crystal; space group; system; functional; remark; result
Ru(0001), with a quarter layer of O in hcp hollows (2×2); -; "C atom (bonded to 2 H, N and C; one of 2 alike) of intact adsorbed SiMe3(NEt2), coverage 0.99 per nm²"; RPBE ΔSCF on r2SCAN+rVV10 geometries; its lab check passed, but had no case like this; core-level C 1s binding energy (from the Fermi level, calibrated to one measured line) 285.30 eV
gas-phase reaction [Ca(OMe)2]2 → 2 Ca(OMe)2; -; -; a collision-limit estimate on r2SCAN-D4//PBE0-D3(BJ); not checked against measurements; "log10 of an upper bound on the high-pressure rate constant in s⁻¹ (200 °C) -7.9; log10 of an upper bound on the high-pressure rate constant in s⁻¹ (300 °C) -3.5; log10 of an upper bound on the high-pressure rate constant in s⁻¹ (400 °C) -0.3"
Si(111) covered by 1 ML Cl (one per top Si atom); -; etch step (*Si)3SiCl + H2O(g) + H2O(g) → (*Si)3Si(OH) + HCl(g) + H2O(g) (H2O replacing Cl, with a second H2O as the proton's relay), 1.15 nm² supercell; transition-state theory on ωB97M-V//r2SCAN+rVV10 with a CCSD(T) cluster correction; r2SCAN+rVV10 missed its lab check on barriers; "log10 of the rate constant of crossing the barrier in s⁻¹ (from the adsorbed state, 25 °C) -6.6; log10 of the rate constant of crossing the barrier in s⁻¹ (from the adsorbed state, 250 °C) 0.5; log10 of the rate constant of crossing the barrier in s⁻¹ (from the adsorbed state, 600 °C) 4.2"
zinc indium gallium oxide (ZnInGaO₄); R3m, No. 160; potassium replacing zinc; DD-RSH-CAM; "a lower state may be missing; this method missed its lab check on levels"; emission width at 300 K (electron capture at charge 0) 0.68 eV
clean copper (111) versus OH-terminated amorphous Al2O3 (7.2 OH/nm²); -; initial uptake of bis(cyclopentadienyl)cobalt with no inhibitor, under 10 Pa of precursor; transition-state theory on r2SCAN+rVV10 (no better than guessing on published processes); "this method missed its lab check on sticking probabilities; first steps on ideal surfaces, not a film's selectivity; one patch of a glass that a learned potential made; the slab has a lower form; this approach missed its lab check on selectivity; uptake on Cu(111) may be too high"; "log10 of the uptake rate on Cu(111) over that on Al2O3 (150 °C) 7.3; log10 of the uptake rate on Cu(111) over that on Al2O3 (250 °C) 5.3; log10 of the uptake rate on Cu(111) over that on Al2O3 (350 °C) 4.2"
the aqueous cleavage of the Mo-O bond of MoO2(OH)-OMoO2OH (a cluster model of MoO3) by acetic acid; -; 3 further explicit waters, etchant at 1 mol/L, a path on which the metal first binds the new group; PBE0-D3(BJ)/SMD//B3LYP-D4; "this method missed its lab check; the change with temperature is unreliable; rough, as its top isn't a saddle; B3LYP-D4 and ωB97M-V disagree, so the saddle may be misplaced; the metal has fewer neighbors than in many solids, so may react far more easily than its film; the metal may hold too few waters; ωB97M-V's barriers on metals are below measured ones; forms with a further bridge, which can be much lower, were left out"; log10 of the Eyring rate per bond in s⁻¹ (80 °C, 1 mol/L of etchant) 6.1
Al3Sc; Pm-3m, no. 221; substitutional hafnium impurity at the aluminum site (HfAl), element-rich limits at μi = μi(pure element) or where a vacancy formation energy reaches zero, other compounds neglected; optB86b-vdW on r2SCAN geometries; not checked against measurements; "solution energy (Al-rich, Hf from bulk Hf) 1.17 eV; solution energy (Sc-rich, Hf from bulk Hf) 0.53 eV"
dissociation of Rh(acac)(CO)2* into Rh(CO)2* and acac* on the Rh(211) surface; -; acac: acetylacetonate; r2SCAN+rVV10//rev-vdW-DF2; "this method puts whole depositions too far uphill; the slab's lower magnetic state isn't used"; reaction energy (each species adsorbed separately) -0.34 eV
amorphous HfO2 surface with an OH density of 6.7 nm⁻²; -; "reaction [C2H3O2]* + HfCl4 → Cl* + [C2H3O2]HfCl3* at a full inhibitor layer of acetic acid (bound by AcOH + OH* → C2H3O2* + H2O; 6.7 per nm²), less one molecule per cell,, 1.19 nm² supercell, gas pressure 10 Pa"; transition-state theory on rev-vdW-DF2//r2SCAN+rVV10; "not checked against measurements; an unconfirmed saddle; in the adsorbed product the ligand only bridges to the surface; one patch of a glass that a learned potential made; with estimated vibrations"; log10 of the reverse rate constant in s⁻¹ (250 °C) 2.4
NH2/H-terminated AlN(10-10) (one NH2 on each surface Al, one H on each surface N); -; "band of the rock of CH3 bonded to Si (the highest in wavenumber of 3 such; 3 modes per cell) at the reacting site after the step N-H* + SiMe3(NMe2) → N-SiMe3* + HNMe2, 0.9 nm² surface cell"; r2SCAN+rVV10; the product may have lower forms; "harmonic wavenumber (intensity-weighted mean) 838 cm-1; harmonic wavenumber with D in place of H 710 cm-1"
R3m InGaZnO4 with 25% of the In atoms replaced by Ti (3.1×10²¹ cm⁻³); -; crystalline, Ga and Zn in distinct layers, ordered neutral dopants, lattice constants fixed at pristine r2SCAN values, SOC neglected; r2SCAN; "not checked against measurements; dopant states pin the Fermi level, so the carrier count is an estimate"; "mean energy of the third-lowest majority-spin Ti d level in the conduction band (above the valence band edge) 3.59 eV; bottom of the third-lowest majority-spin Ti d level in the conduction band (above the valence band edge) 3.44 eV; top of the third-lowest majority-spin Ti d level in the conduction band (above the valence band edge) 3.71 eV; filling of the third-lowest majority-spin Ti d level in the conduction band 0.0 %; share on Ti of the third-lowest majority-spin Ti d level in the conduction band 83 %"
the aqueous cleavage of the Si-N bond of Si(NH2)2(OH)-NHSiH3 (a cluster model of silicon nitride) by HCl; -; 3 further explicit waters, etchant at 1 mol/L, its parts already together, associative path; ωB97M-V/C-PCM//B3LYP-D4; "this method missed its lab check; probably overstates the barrier, as another protonated group would leave first; ωB97M-V's Si-N barriers are far below those from measured etch rates"; "Gibbs energy barrier at 25 °C (largest rise from the reactants or any minimum reached first) 108.7 kJ/mol; log10 of the Eyring rate per bond in s⁻¹ (25 °C, 1 mol/L of preassociated etchant) -6.2"
the aqueous cleavage of the Si-N bond of SiF-NH at a corner of the cage Si4(NH)6, whose other corners bear H (a cluster model of silicon nitride) by HF with H3O⁺; -; 3 further explicit waters, etchant at 1 mol/L, its parts already together, associative path; ωB97M-V/C-PCM//B3LYP-D4; "this method missed its lab check; in ωB97M-V/SMD it lies below a neighboring minimum, so is no barrier from that side"; Gibbs energy of the second transition state relative to the separated reactants (Si-N breaks, 25 °C) -98.8 kJ/mol
amorphous form of Ga2O3; -; "H atom (neighbours Ga at 1.55 Å (which has 4 O); nearest O at 2.61 and 2.65 Å) at an O vacancy holding one H (charge 0; as H on metal; the missing O was bonded to 3 Ga; nearest metals Ga at 1.7 Å, Ga at 1.9 Å, Ga at 2.5 Å, Ga at 3.3 Å and Ga at 3.3 Å)"; HSE06 on r2SCAN geometries; "not checked against measurements; a learned potential made the glass; this form is never the stable one in HSE06"; "isotropic ¹H hyperfine coupling 101 MHz; principal ¹H hyperfine value (smallest in size) 94.0 MHz; principal ¹H hyperfine value (middle in size) 97.0 MHz; principal ¹H hyperfine value (largest in size) 112 MHz"
HfCl4(ads) on the clean (001) surface of tetragonal W2N isotypic with β-Mo2N; -; molecular adsorption, coverage 0.68 nm⁻²; vdW-DF2; the surface is metastable, as it has a lower form; shortest bond from adsorbate Hf to surface W 2.98 Å
α-cristobalite SiO2(101) at a single-silanol coverage of 4.9 groups/nm²; -; "etch step (*O)2(*S)SiF + CH3F(g) → (*O)2SiF2 + *S(CH3) (CH3F breaking the Si-S back bond; S in place of one of the site's O neighbours), cell area 1.63 nm²"; r2SCAN+rVV10; -; "highest occupied level of the slab (before the step, relative to vacuum) -7.27 eV; lowest unoccupied level of the slab (before the step, relative to vacuum) -1.59 eV"
gas-phase dissociative ionization e⁻ + GaMe(AsH3) → GaMe + AsH3⁺ + 2 e⁻; -; -; B2GP-PLYP-D3(BJ)//ωB97X-D3(BJ); not checked against measurements; thermochemical threshold energy at 0 K 9.79 eV
bare Mo(110); -; "surface Mo atom (bonded to 2 H and 10 Mo; 0.1 Å above the adsorbate-free surface's top heavy atom) beside intact adsorbed H2, coverage 0.89 per nm²"; r2SCAN on r2SCAN+rVV10 geometries; at best metastable, as a reacted form is lower; "Bader charge of Mo (ground state) 0.08 e; Bader charge of Mo (with the core hole, counting its charge) -0.37 e"
amorphous multicomponent oxide with In, Ga and Zn cations in a mole ratio of 3:1:2; -; "O atom (bonded to 3 In and 1 Ga; 2.97 Å from the defect) at an O vacancy holding one H (charge -1; as H on metal; the missing O was bonded to 3 In; nearest metals In at 1.5 Å, In at 2.2 Å, Ga at 2.5 Å, In at 2.7 Å and In at 3.5 Å)"; LAK on r2SCAN geometries; "such values missed their lab check; a learned potential made the glass; it may ionize in a larger cell; metals trap two of the electrons, and in HSE06 such forms are almost never as stable as charge +1; includes a lasting rearrangement of the glass"; quadrupole coupling C_Q of ¹⁷O 2.51 MHz
the aqueous cleavage of the In-O bond of In(OH)2(H2O)-OIn(OH)2(H2O) (a cluster model of In2O3) by water (helped by NH3); -; 3 further explicit waters, etchant at 1 mol/L, hydrolysis; ωB97M-V/C-PCM//B3LYP-D4; "this method missed its lab check; the change with temperature is unreliable; the metal has fewer neighbors than in many solids, so may react far more easily than its film; the metal may hold too few waters; ωB97M-V's barriers on metals are below measured ones; forms with a further bridge, which can be much lower, were left out"; log10 of the Eyring rate per bond in s⁻¹ (80 °C, 1 mol/L of etchant) 6.5
a free-standing (011) film of 8 cation layers cut from polar orthorhombic (Pca21) Hf0.5Zr0.5O2; -; polar axis c, Hf and Zr in alternate planes, with 1 H2O taken up on each face and 1 × (H⁺ taken off on the positive face and H⁺ added on the negative face) per 37 Å² cell; r2SCAN+rVV10; not checked against measurements; "mean bond length in cation layer 1 (counted from the polarization's positive face) 2.083 Å; mean bond length in cation layer 2 (counted from the polarization's positive face) 2.134 Å; mean bond length in cation layer 3 (counted from the polarization's positive face) 2.143 Å; mean bond length in cation layer 4 (counted from the polarization's positive face) 2.140 Å; mean bond length in cation layer 5 (counted from the polarization's positive face) 2.139 Å; mean bond length in cation layer 6 (counted from the polarization's positive face) 2.137 Å"
β-Si3N4(0001) with 6.0 NH2 and 6.0 NH per nm²; -; "band of the bend of NH bonded to two Si (mixed with the umbrella of CH3 bonded to Si; one mode per cell) at the reacting site after the step N-H* + SiMe3(NMe2) → N-SiMe2(NMe2)* + CH4, 1.5 nm² cell"; rev-vdW-DF2; "such values missed their lab check in r2SCAN+rVV10; the product may have lower forms"; harmonic wavenumber 1225 cm-1
Sc6Pb5; Ibam, no. 72; relaxed using the r2SCAN functional, c the shortest axis and b the longest; HSE06 + Boltzmann transport with a constant mean free path; the same calculation in r2SCAN missed its lab check; "apparent carrier density from the size of the mean Hall coefficient at 295 K 0.881 ×10²² cm⁻³; Hall mobility at 295 K per nm of mean free path 1.61 cm²/(V s)"
H2Se adsorption complex on clean Cu(111); -; molecular adsorption, coverage 1.14 nm⁻²; vdW-DF2; -; shortest bond from adsorbate Se to surface Cu 2.84 Å